First-principles data

Compound	Space group	Functional	Result
Pd6Au5Al	Immm	DFT (r2SCAN)	interband ε2 at 3 eV 9.7; interband ε2 at 5 eV 4.9
tetragonal Mn₅V₄Sc	P4/mmm	DFT (r2SCAN)	wavelength of the dip in reflectivity 480 nm; reflectance R(λ_dip) 45 %
cubic Sn₂Ca₆NF	Fm3̄m	DFT (r2SCAN)	heat of formation -1.44 eV per atom
4H-Au	P6₃/mmc	DFT (r2SCAN)	DOS at EF 0.27 per eV per atom